Computed values

Compound & Space group & System & Theory & Remark & Vacuum work function [eV] & experiment \\
\hline
HfSeTe & No. 156 & 2D form, 3 ML & LDA & doubtful & 5.05 & - \\
platinum & - & (111)-oriented slab, with a thickness of about 14 Å & WC & - & 5.81 & - \\
NiCu & P-6m2 & (11-20) surface, 4.9 Å film & optB88-vdW & - & 4.41 & - \\
Zr$_2$CO & No. 166 & (10-10) surface plane, film thickness 4.7 Å & PBE & - & 3.77 & - \\
Mn$_3$Sn & - & (0001)-oriented slab, roughly 8 Å in thickness, outermost Mn sites occupied by Fe & PBEsol & - & 4.73 & - \\
NbS2I2 & - & Te substituting for I in a sheet, 25% Te & PBEsol & doubtful & 5.12 & - \\
AuCu3Sn4 & P-3m1 & (10-10) surface, 7.4 Å film & PBE & - & 4.19 & - \\
C54 titanium disilicide & - & (001) surface plane, film thickness 8.5 Å & PBEsol & - & 3.78 & TiSi2 (Fddd): work function 3.95 eV \\
PtNiSi$_2$ & No. 99 & (110) surface plane, film thickness 9.2 Å & WC & - & 4.81 & - \\
orthorhombic TiNiSi & - & (001) surface plane, film thickness 3.5 Å & LDA & - & 3.97 & - \\
PtNiGe2 & Pmc21 & (010) surface, 6.1 Å film & r2SCAN+rVV10 & - & 4.83 & - \\
Ni3Sn4 & C2/m & (110) surface, 3.8 Å film & LDA & - & 4.63 & - \\
TaW & Pm-3m & (110) surface, 4.6 Å film & r2SCAN & - & 4.69 & - \\
ScAg$_2$ & - & (001)-oriented slab, with a thickness of about 14 Å & PBEsol & - & 4.52 & - \\
GeBiSbTe4 & R3m, rhombohedral & 2D form, 2 monolayers & HSE06 & doubtful: the step to a band edge, which was taken from another method's bands, may not hold here & 5.46 & - \\
1T-TiSe2 & P-3m1 & sheet, 2 layers & r2SCAN+rVV10 & - & 5.50 & - \\